First-principles data

Sc2TaNbO8 (space group P2), P2 order with 50% unlike pairs by DFT-r2SCAN → relative energy taking the P2 atomic ordering with 75% unlike-species pairs as zero 48.70 meV/atom